Calculated properties

Calculations on MnCu₃LiSe₄ (#215) with r²SCAN (remark: doubtful: the k-mesh, or the interpolation on it, may be too coarse) yield a density of states within about 0.4 eV of the Fermi level of 0.496 states/eV per atom.

With r²SCAN, we obtain for In₄Ag₃Ba (#123) a density of states within about 0.4 eV of the Fermi level of 0.414 states/eV per atom.

With PBEsol, we obtain for the UCs₂O₄ (100) surface (#139) (8.7 Å thick film) a calculated band gap of 1.40 eV.

Calculations on an iron substitutional on indium in β-InSe (1 out of 16) with r²SCAN+D3(BJ) yield a lattice constant a of 4.013 Å, a lattice constant c of 16.90 Å, a mean distance from the doped site to its 4 nearest neighbours of 2.500 Å and a change in volume per atom of -1.187 %.

Calculations on a sheet of PtZrSSe₃ (#6) (2-layer-thick film) with r²SCAN+D3(BJ) (remark: doubtful) yield an electron effective mass of 0.50 m_e.

Calculations on Mg4SnSb (P4/mmm) with BEEF-vdW yield a density of states within about 0.2 eV of the Fermi level of 0.442 states/eV per atom.

With r²SCAN, we obtain for a hafnium substitutional on cobalt in CoMn₂Ge (#216) (1 out of 8) (remark: doubtful) a density of states within about 0.4 eV of the Fermi level of 0.444 states/eV per atom, a spin polarisation near the Fermi level of -15.65 % and a net spin moment of the cell of 63.45 μB.

Calculations on a (100) film of AuGeTe₄ (approximately 10 Å thick, indexed in the unit cell of the ordered structure) with PBEsol yield a lattice constant a of 4.184 Å, a lattice constant b of 7.084 Å, a mean distance to the nearest neighbour of 2.779 Å and a height between the outermost atoms of 8.177 Å.